Calculated properties

| crystal | space group | functional | result |
|---|---|---|---|
| PbTiO3-type Bi$_{2}$ZnVO$_{6}$ | - | r²SCAN+U | occupation n_6s per Bi atom 1.8; Bi 6s-band center vs. VBM (occupied states) -9.29 eV; occupation n_6p per Bi atom 1.4; Bi 6p-band center vs. VBM (occupied states) -4.45 eV; occupation n_3d per Zn atom 9.9; Zn 3d-band center vs. VBM (occupied states) -5.26 eV |
| Ir2 La1 N1 Si2 | I4/mmm, tetragonal | DFT (r2SCAN) | shear modulus μ 98.8 GPa; tensile modulus 255 GPa; transverse contraction ratio 0.29; crystallographic density D$_{x}$ 10.3 g cm⁻³; bulk modulus 201 GPa; universal anisotropic index 0.27 |